First-principles data

Within PW91, trigonal Ag2CeAs2 (P-3m1, No. 164) is found to have a harmonic average of the effective mass of holes over crystal directions of 0.875 m₀. Within PBE, monoclinic SnSi5Ge6 (Pm, No. 6) (uniaxially strained by -0.8% along [100]) is found to have a harmonic average of the effective mass of holes over crystal directions of 0.107 m₀, an elastic strain energy of 0.636 meV atom⁻¹ and a uniaxial stress (tension positive) of -1.015 GPa.